Simulation summary

tetragonal Re2CaGe2 (I4/mmm) / DFT-r2SCAN / net magnetic moment: 0.00 μB per atom
rhombohedral BiNaTeSe (R-3m) / r²SCAN+rVV10 / net magnetic moment: 0.00 μB per atom
rhombohedral SnCd3Hg3TlSb3Se12 (R3) / r²SCAN+rVV10 / net magnetic moment: 0.00 μB per atom
rhombohedral TiLi2S3 (R-3) / DFT-HSE06 / net magnetic moment: 0.00 μB per atom
rhombohedral ScLa3O6 (R-3) / DFT-HSE06 / net magnetic moment: 0.00 μB per atom
orthorhombic SF7B (Cmc2_1) / HSE06+D3 / net magnetic moment: 0.00 μB per atom
tetragonal Zn2CdGe3As2P4 (I-42d) / DFT-r2SCAN / net magnetic moment: 0.00 μB per atom
LaZn12Al (Fm-3c) / DFT (LDA) / net magnetic moment: 0.00 μB per atom